First-principles data

harmonic transition-state theory on rev-vdW-DF2 run on decomposition of surface-bound SiHF2 to surface-bound SiHF and fluorine adatom on Rh(211) (remark: this method missed its lab check on barriers; only an estimate, as no saddle converged; further bonds break past the saddle) finished: log10 of the forward rate constant in s⁻¹ at 200 °C = 5.3, log10 of the forward rate constant in s⁻¹ at 300 °C = 6.6, log10 of the forward rate constant in s⁻¹ at 400 °C = 7.5, log10 of the reverse reaction rate per site in s⁻¹ at unit coverages and 300 °C = 6.1
harmonic transition-state theory on r²SCAN+rVV10//rev-vdW-DF2 run on elementary step HBr* + O* → OH* + Br* on tetragonal MoSi2(112) with Si termination (remark: the same calculation in rev-vdW-DF2 missed its lab check on barriers; the surface itself rearranges) finished: log10 of the forward rate constant in site⁻¹ s⁻¹ at 200 °C and unit coverages = 13.0, log10 of the forward rate constant in site⁻¹ s⁻¹ at 300 °C and unit coverages = 12.7, log10 of the forward rate constant in site⁻¹ s⁻¹ at 400 °C and unit coverages = 12.6, log10 of the reverse reaction rate per site in s⁻¹ at unit coverages and 300 °C = -3.1
harmonic transition-state theory on RPBE//rev-vdW-DF2 run on reaction C2* → 2 C* on Si-terminated C49-TiSi2(021) (axes a < c < b) finished: log10 of the forward rate constant in s⁻¹ at 200 °C = 2.9, log10 of the forward rate constant in s⁻¹ at 300 °C = 4.7, log10 of the forward rate constant in s⁻¹ at 400 °C = 6.0, log10 of the reverse reaction rate per site in s⁻¹ at unit coverages and 300 °C = -1.6
harmonic transition-state theory on r²SCAN+rVV10//rev-vdW-DF2 run on loss of one H atom from adsorbed CH3CHCH2 to the N/Ti-terminated TiN(100) surface, leaving CH3CCH2* and H* (remark: the same calculation in rev-vdW-DF2 missed its lab check on barriers) finished: log10 of the forward rate constant in s⁻¹ at 200 °C = -2.0, log10 of the forward rate constant in s⁻¹ at 300 °C = 0.5, log10 of the forward rate constant in s⁻¹ at 400 °C = 2.2, log10 of the reverse reaction rate per site in s⁻¹ at unit coverages and 300 °C = 6.6, log10 of the probability of reaction per surface impingement from the gas at 300 °C = -10.6
harmonic transition-state theory on optB88-vdW//rev-vdW-DF2 run on the reaction Si(CH3)2* → SiCH3* + CH3* on Ir(111) (remark: the same calculation in rev-vdW-DF2 missed its lab check on barriers) finished: log10 of the forward rate constant in s⁻¹ at 200 °C = 8.6, log10 of the forward rate constant in s⁻¹ at 300 °C = 9.2, log10 of the forward rate constant in s⁻¹ at 400 °C = 9.6, log10 of the reverse reaction rate per site in s⁻¹ at unit coverages and 300 °C = 5.8
harmonic transition-state theory on rev-vdW-DF2 run on the reaction Mo(N(CH3)2)2* → Mo(N(CH3)2)* + N(CH3)2* on Mo(111) (remark: this method missed its lab check on barriers) finished: log10 of the forward rate constant in s⁻¹ at 200 °C = 8.6, log10 of the forward rate constant in s⁻¹ at 300 °C = 9.5, log10 of the forward rate constant in s⁻¹ at 400 °C = 10.1, log10 of the reverse reaction rate per site in s⁻¹ at unit coverages and 300 °C = 9.5
harmonic transition-state theory on r²SCAN+rVV10//rev-vdW-DF2 run on decomposition of surface-bound CH2CCH2 to surface-bound CH2CCH and hydrogen adatom on Cu(111) (remark: the same calculation in rev-vdW-DF2 missed its lab check on barriers) finished: log10 of the forward rate constant in s⁻¹ at 200 °C = 4.1, log10 of the forward rate constant in s⁻¹ at 300 °C = 5.7, log10 of the forward rate constant in s⁻¹ at 400 °C = 6.9, log10 of the reverse reaction rate per site in s⁻¹ at unit coverages and 300 °C = 4.0, log10 of the probability of reaction per surface impingement from the gas at 300 °C = -2.8
harmonic transition-state theory on optB88-vdW//rev-vdW-DF2 run on the reaction Mo((CH3)3CN)(NH2)* → Mo((CH3)3CN)* + NH2* on Mo/N-terminated β-Mo2N(001) (remark: the same calculation in rev-vdW-DF2 missed its lab check on barriers; the program warned about an electronic state) finished: log10 of the forward rate constant in s⁻¹ at 200 °C = -0.7, log10 of the forward rate constant in s⁻¹ at 300 °C = 1.7, log10 of the forward rate constant in s⁻¹ at 400 °C = 3.5, log10 of the reverse reaction rate per site in s⁻¹ at unit coverages and 300 °C = 11.4
harmonic transition-state theory on optB88-vdW//rev-vdW-DF2 run on the reaction CH2C(CH)CH2* → CH2C(C)CH2* + H* on Ru(0001) (remark: the same calculation in rev-vdW-DF2 missed its lab check on barriers) finished: log10 of the forward rate constant in s⁻¹ at 200 °C = 10.7, log10 of the forward rate constant in s⁻¹ at 300 °C = 11.2, log10 of the forward rate constant in s⁻¹ at 400 °C = 11.5, log10 of the reverse reaction rate per site in s⁻¹ at unit coverages and 300 °C = 8.0
harmonic transition-state theory on r²SCAN+rVV10//rev-vdW-DF2 run on the reaction CHCHCHCHC* → CHCHCHC* + CH* on Ru/Si-terminated CsCl-type RuSi(110) (remark: the same calculation in rev-vdW-DF2 missed its lab check on barriers; the surface itself rearranges) finished: log10 of the forward rate constant in s⁻¹ at 200 °C = 0.2, log10 of the forward rate constant in s⁻¹ at 300 °C = 2.4, log10 of the forward rate constant in s⁻¹ at 400 °C = 3.9
harmonic transition-state theory on RPBE//rev-vdW-DF2 run on the reaction Hf(N(CH3)2)2(NH2)* + H* → Hf(N(CH3)2)(NH2)* + HN(CH3)2* on Hf/N-terminated HfN(100) (remark: the program warned about an electronic state; a lower minimum lies just before the saddle; only an estimate, as no saddle converged) finished: log10 of the forward rate constant in site⁻¹ s⁻¹ at 200 °C and unit coverages = 1.9, log10 of the forward rate constant in site⁻¹ s⁻¹ at 300 °C and unit coverages = 4.1, log10 of the forward rate constant in site⁻¹ s⁻¹ at 400 °C and unit coverages = 5.7
harmonic transition-state theory on r²SCAN+rVV10//rev-vdW-DF2 run on SiIOC(CH3)(CHC(CH3)(O))(ads) → SiOC(CH3)(CHC(CH3)(O))(ads) + I(ads) on NiSi(111) (Ni/Si-terminated) (remark: the same calculation in rev-vdW-DF2 missed its lab check on barriers) finished: log10 of the forward rate constant in s⁻¹ at 200 °C = 7.8, log10 of the forward rate constant in s⁻¹ at 300 °C = 8.6, log10 of the forward rate constant in s⁻¹ at 400 °C = 9.3